At the DFT (r2SCAN) level, the (110) face of cubic Ga2 Pd1 Ru1 (#225) (10.7 Å thin film) shows a work function of 4.85 eV.

According to DFT (r2SCAN), a neutral Ce vacancy in CeMo2CSi2 (P4/mmm) (24-atom cell) has a density of states within about 0.4 eV of the Fermi level of 0.788 states/eV per atom.

According to r2SCAN+D3(BJ), I substituting for Te (6-fold site) in Te4O9 (R-3) (1 in 8) has a theoretical widest gap near the Fermi level of 1.177 eV and a theoretical gap between filled and empty levels of 0.127 eV.

According to r2SCAN+rVV10, a neutral Cu-on-Mo antisite defect (next to 12 Al) in trigonal Al9 Cu1 Mo2 (#149) (36-atom cell, μ_i = μ_i(pure element)) has a formation energy of 1.59 eV.

According to PET-MAD-S 1.6+D3(BJ) (machine-learned potential), the (11-20) surface of Cd3HgS2Se2 (R3m) (10.5 Å film) has a surface energy of 0.46 J/m².

According to DFT (PBEsol), trigonal Al1 W2 (#164) has an elastic constant C13 of 122.8 GPa, an elastic constant C33 of 473.6 GPa, an elastic constant C44 of 80.19 GPa, a Poisson's ratio (Hill average) of 0.320, a longitudinal speed of sound in a polycrystal of 5.139 km/s and a transverse speed of sound in a polycrystal of 2.643 km/s.

According to hybrid DFT (HSE06), cubic Br6 Cr1 Cs2 In1 (#225) (remark: not the ground state) has a theoretical widest gap near the Fermi level of 1.660 eV, a theoretical gap between filled and empty levels of 1.660 eV and a largest spin moment on one atom of 3.091 μB.

According to AM05, orthorhombic Al1 Ga2 Ni1 Ru2 Ti3 (#38) has a theoretical band gap of 0.00 eV.